{"formula": "K₂NaTeSe₂Cl", "sg": "Amm2", "xc": "r2SCAN+rVV10", "total magnetic moment per atom [μB per atom]": 0.00}
{"formula": "CsVSe₂", "sg": "C2/c", "xc": "r2SCAN", "remark": "the magnetic order is undecided", "total magnetic moment per atom [μB per atom]": 0.50}
{"formula": "RuAsP₃", "sg": "Pc", "xc": "r2SCAN+rVV10", "total magnetic moment per atom [μB per atom]": 0.00}
{"formula": "B2 VRu", "sg": "Pm-3m", "xc": "r2SCAN", "total magnetic moment per atom [μB per atom]": 0.40}
{"formula": "delafossite copper scandium oxide", "sg": "R3̄m", "xc": "r2SCAN+U+rVV10", "total magnetic moment per atom [μB per atom]": 0.00}
{"formula": "DyPtAl", "sg": "Pnma", "xc": "r2SCAN", "remark": "4f moments left out", "total magnetic moment per atom [μB per atom]": 0.00}
{"formula": "Cu₁₁CoIn₄S₁₆", "sg": "P4̄", "xc": "r2SCAN+rVV10", "total magnetic moment per atom [μB per atom]": 0.00}
{"formula": "Li₂Pd₂Be₇B", "sg": "R3m", "xc": "r2SCAN", "total magnetic moment per atom [μB per atom]": 0.00}
{"formula": "Y₂InB₂", "sg": "P6̄m2", "xc": "r2SCAN", "remark": "the magnetic order is undecided", "total magnetic moment per atom [μB per atom]": 0.09}
{"formula": "PoO₂ (polonium(IV) oxide)", "sg": "Fm3̄m", "xc": "r2SCAN", "total magnetic moment per atom [μB per atom]": 0.00}
{"formula": "AuSe (gold monoselenide)", "sg": "P2₁/c", "xc": "r2SCAN+D4", "total magnetic moment per atom [μB per atom]": 0.00}
{"formula": "Li₅Ir₄F", "sg": "P2/m", "xc": "r2SCAN+rVV10", "remark": "the magnetic order is undecided", "total magnetic moment per atom [μB per atom]": 0.00}